DFT results

formula & space group & system & functional & remark & ionisation energy [eV] \\
\hline
Rb$_{2}$SnZn$_{2}$Te$_{4}$ (0 1 0) surface & #12 & film thickness 8.9 Å & vdW-DF3-opt1 & - & 4.27 \\
Sn$_{3}$Se$_{4}$ (1 1 0) surface & #12 & film thickness 11.5 Å & optB86b-vdW & - & 4.97 \\
ZrSe$_{2}$Cl$_{2}$ & - & atomically thin sheet & WC & - & 5.88 \\
Sn4GeS5Se5 & Cm & sheet, 2 layers & HISS+SOC & doubtful & 7.00 \\
Ba2ZnNAs & P21/m & (010) surface, 6.2 Å film & r2SCAN & - & 3.03 \\
Al$_{2}$GaPAs$_{2}$ (0 1 0) surface & #44 & film thickness 17.8 Å & PBEsol & - & 5.27 \\
SnGe$_{2}$SeTe$_{2}$ (0 1 0) surface & #8 & film thickness 4.2 Å & HSE06 & - & 4.79 \\
Ca$_{2}$LuSbO$_{6}$ (11$\bar{2}$0) surface & #148 & film thickness 8.6 Å & optPBE-vdW & - & 5.99 \\